{"formula": "MgCd2TeS2", "sg": "Cc", "xc": "DFT-r2SCAN", "MgCd2S3–MgCd2Te3 mixing energy (Imm2 endmembers as reference) [meV per atom]": 17.56}